First-principles data

## Ti$_{2}$ZrVGe$_{2}$ (space group P$\bar{4}$m2, No. 115), -1.5% (001) biaxial strain
HSEsol results
lowest ω$_{opt}$(Γ) (< 0 if imaginary): 120.8 cm^-1

## Na$_{3}$Ag$_{2}$AuF$_{6}$ (space group C2/m, No. 12), -1.6% (001) biaxial strain
DFT (r2SCAN) results
lowest ω$_{opt}$(Γ) (< 0 if imaginary): 52.59 cm^-1
⟨ε$_{∞}$⟩: 3.297
long-wavelength refractive index n$_{∞}$ averaged over polarisation directions: 1.816

## In$_{4}$B$_{2}$As$_{3}$Sb$_{3}$ (space group P3m1, No. 156), constrained to the Ga$_{4}$B$_{2}$As$_{3}$Sb$_{3}$ lattice
DFT (r2SCAN) results
lowest ω$_{opt}$(Γ) (< 0 if imaginary): -27.80 cm^-1

## CaCo$_{3}$SnGe (space group P$\bar{6}$m2, No. 187), constrained to the CaRh$_{3}$SnGe lattice
hybrid DFT (HSE06) results
remark: doubtful
lowest ω$_{opt}$(Γ) (< 0 if imaginary): -318.4 cm^-1

## YCu (space group P6$_{3}$/mmc, No. 194)
hybrid DFT (HSE06) results
lowest ω$_{opt}$(Γ) (< 0 if imaginary): 12.28 cm^-1

## Mo$_{2}$RhNi (space group Pmmm, No. 47)
MACE-MPA-0 (machine-learned potential) results
lowest ω$_{opt}$(Γ) (< 0 if imaginary): 101.6 cm^-1

## Pb$_{2}$NiF$_{6}$ (space group P$\bar{3}$, No. 147)
rVV10 results
lowest ω$_{opt}$(Γ) (< 0 if imaginary): 49.96 cm^-1

## Pd$_{2}$Tl$_{3}$ (space group P$\bar{3}$m1, No. 164)
PET-OMat-S (machine-learned potential) results
lowest ω$_{opt}$(Γ) (< 0 if imaginary): 48.75 cm^-1